formula & symmetry & system & functional & remark & calculated band gap [eV] \\
\hline
Ca2LaSbO6 & P21/c & - & HSEsol & - & 5.20 \\
CsUAuSe3 & Cmcm & - & HSE06 & doubtful & 1.79 \\
YNbSe4 & C2/c & +2.25% biaxial strain in the (100) plane & HSE06 & - & 0.62 \\
Au8Ba2Bi3Sb & Pm & - & HSE06 & - & 0.00 \\